First-principles data

With r2SCAN+rVV10, we obtain for monoclinic Na16Lu8Bi8HTe32 (C2/m, monoclinic) (NM calculation) a volume per atom of 30.8 Å³/atom.
Calculations on monoclinic NbTeBr (C2/m, monoclinic) with r2SCAN+D4 yield a bulk modulus of 30 GPa.
Calculations on orthorhombic Y2CdSe4 (Cmc2_1, orthorhombic) with r2SCAN+rVV10 yield a shear modulus of elasticity of 30 GPa and a modulus of elasticity in tension of 79 GPa.
With the study of a defect (r2SCAN+rVV10, against HSE06's band edges), we obtain for H(i) in triclinic Be3B7N7Te3 (P-1, triclinic) a defect formation energy at mid-gap under the most favorable growth conditions of 1.40 eV.
With BEEF-vdW, on RPBE's structures, we obtain for the (10-11) surface plane of rhombohedral NiCo3Sn6Te6 (R-3, rhombohedral) (slab: large) a BEEF-vdW hydrogen adsorption energy E_ads of -0.17 eV, a BEEF-vdW oxygen adsorption energy E_ads of 0.80 eV and a BEEF-vdW adsorption energy of H relative to that of O of -0.97 eV.
Calculations on cubic Ba4Cd4Ge19 (I-43m, cubic) with DFT (r2SCAN) yield a bulk modulus of 57 GPa.
With hybrid DFT (HSE06), we obtain for ThGeO4 (I41/a) a formation energy of -2.88 eV per atom.
With DFT (r2SCAN), we obtain for rhombohedral CaYHf2N4 (R-3m, rhombohedral) a formation energy of -1.91 eV per atom.